{"compound": "amorphous SiO2 with 4.1 OH per 100 Å² of surface", "system": "reaction O-H* + Mo(PhEt)2 → O-Mo(PhEt)(PhEt·H)* (Mo(PhEt)2 = bis(ethylbenzene)molybdenum) at a full inhibitor layer of bis(dimethylamino)dimethylsilane (bound by SiMe2(NMe2)2 + H* → SiC4H12N* + C2H7N; 2.1 per nm²), 1.45 nm² periodic slab, gas held at 10 Pa", "method": "transition-state theory on HSE06-D3(BJ)//r2SCAN+rVV10", "remark": "not checked against measurements; one patch of a glass that a learned potential made; the product can fall back, so it assumes a further step that takes 1 s; the slab has a lower form; with estimated vibrations", "log10 of the net rate per site in s⁻¹, ignoring competing reactions (150 °C)": -27.5, "log10 of the net rate per site in s⁻¹, ignoring competing reactions (250 °C)": -25.2, "log10 of the net rate per site in s⁻¹, ignoring competing reactions (350 °C)": -23.7}